Calculated properties

With PBEsol, we obtain for Nb4Ca2Ba3O15 (space group P3m1) a volume of 14 A^3/atom.

Calculations on Mo6Nb5Ta (space group Immm) (+3% isotropic strain within the (100) plane) with r2SCAN yield an a of 4.413 Å, a b lattice parameter of 6.636 Å, a cell parameter along the c axis of 14.06 Å, a density of 9.851 g/cm3, a mean NN distance of 2.760 Å and a minimum distance from Ta to its nearest neighbors of 2.763 Å.

Calculations on Ru5MnSi4 (space group P4/mmm) with mBEEF (remark: not the ground state) yield a magnetic moment per atom of 0.4 μB per atom.

With r2SCAN, we obtain for ordered AgCuAl0.5In0.5GaSe2Te2 (space group C2) (+2% isotropic strain within the (100) plane) a volume of 27 A^3/atom.

With PET-OMAD-S (machine-learned potential), we obtain for Zr2N2Te (space group P63/mmc) a volume of 16 A^3/atom.

With optB88-vdW, we obtain for IrZrAs (space group P-43m) (remark: doubtful: it includes the strain energy of another functional's geometry) a formation energy per atom of -0.6 eV/atom.

With r2SCAN, we obtain for Cu3Au-type Pt3Ge a density of 17.95 g/cm3, a mean NN distance of 2.781 Å, an a of 3.933 Å and a Pt-site bond length averaged over the 12 nearest neighbours of 2.781 Å.

Calculations on NiPt2Fe (space group P4/mmm) (+0.75% isotropic strain within the (001) plane) with EAM (force field) yield an energy difference ΔE with respect to the unstrained lattice of 0.492 meV/atom and an average in-plane stress (σxx + σyy)/2 (tensile > 0) of 0.798 GPa.